Calculated properties

| crystal | case | theory | remark | result |
|---|---|---|---|---|
| Ti at the [1̄11] Σ13 (431) symmetric tilt grain boundary in fcc Cu | one solute atom per 0.98 nm² | r2SCAN | not checked against measurements | free-surface segregation energy, ΔE_seg^FS, relative to substitutional solute in bulk Cu, for the lowest-energy site on either fracture surface (negative = segregation favored) -0.36 eV |
| free-standing (101) slab of tetragonal (P42/nmc) Hf₀.₅Zr₀.₅O₂ with 8 cation layers | indexed on a 3.6 × 3.6 × 5.2 Å cell, Hf and Zr in alternate planes, bare | r2SCAN+rVV10 | not checked against measurements | cation interlayer distance d_1,2, counted from the surface and averaged over the two sides of the slab 2.891 angstrom; cation interlayer distance d_2,3, counted from the surface and averaged over the two sides of the slab 2.937 angstrom; cation interlayer distance d_3,4, counted from the surface and averaged over the two sides of the slab 2.939 angstrom; cation interlayer distance d_4,5, counted from the surface and averaged over the two sides of the slab 2.940 angstrom |
| amorphous Al2O3 | reaction Al-O + CH3OH → Al-OCH3 + H-O of one molecule with one Al-O bond, at one 2.08 Å bond picked for a low transition state, with the attacked Al bonded to 5 O, and the leaving O to 3 Al at angles of 88° and 125° to the bond | r2SCAN+rVV10 | a learned potential made the glass; other bonds change too; the attacked bond doesn't fully break | zero-point energy correction to the reaction energy (relative to the free gas and the empty glass) 0.14 eV |
| Si(100) (2×1) reconstructed surface with every dimer atom capped by one Cl | AsH3 adsorbed, 1.18 nm² cell | r2SCAN+rVV10 | not checked against measurements | molecular ΔE_ads (negative for binding) -0.15 eV |
| electron-impact ion-pair dissociation of gas-phase [CuH]2 into CuH⁺ and CuH⁻ | - | PBE0-D3(BJ)//ωB97X-D3(BJ) | not checked against measurements; the double hybrid and the other functionals disagree | thermochemical threshold Eth(0 K) 10.16 eV |
| gas-phase reaction AlHCl2 → AlHCl + Cl | - | a collision-limit estimate on CCSD(T)//PBE0-D3(BJ) | not checked against measurements | log10(k∞,max/s⁻¹) at 200 °C -37.1; log10(k∞,max/s⁻¹) at 300 °C -27.7; log10(k∞,max/s⁻¹) at 400 °C -21.1 |
| Sc-doped wurtzite GaN with Sc on 33.3% of cation sites | (0001) film at 0% biaxial strain, one quasi-random Ga32Sc16N48 cell | r2SCAN+rVV10 | not checked against measurements | lattice parameter a 3.299 angstrom; lattice constant c 5.190 angstrom |
| gaseous TiCp(NH2)⁺ | doublet, cation of: amido(cyclopentadienyl)titanium | ωB97X-D3(BJ) | - | zero-point energy correction 2.976 eV |